Computed values

Formula & Symmetry & Functional & Result \\
\hline
CrO$_{4}$U & No. 60 & r2SCAN+U & bulk modulus 194 GPa \\
Ta$_{2}$TiW$_{8}$ & No. 12 & DFT-r2SCAN & computed E$_{g}$ 0.00 eV \\
WNiB2 & Pnma & DFT-r2SCAN & mean atomic volume 9.1 A^3/atom \\
Ni$_{3}$Sn$_{2}$Y & No. 189 & DFT-r2SCAN & formation enthalpy -0.44 eV/atom \\
Fe$_{2}$Mg$_{2}$O$_{24}$P$_{5}$Ti$_{2}$V & No. 1 & r2SCAN+U & modulus of rigidity 59 GPa; Young's modulus of elasticity 153 GPa \\
Bi$_{4}$Se$_{3}$Te$_{3}$ & No. 160 & r2SCAN+rVV10 & modulus of rigidity 19 GPa; Young's modulus of elasticity 48 GPa \\
B$_{4}$C & No. 8 & DFT-r2SCAN & mean atomic volume 7.2 A^3/atom \\
Ca$_{2}$O$_{3}$V & No. 164 & r2SCAN+U & mean atomic volume 12.3 A^3/atom \\